Simulation summary

r2SCAN+rVV10 run on Pa2SCl8 (C2/m) finished: calculated minimum direct band gap with spin-orbit coupling = 1.61 eV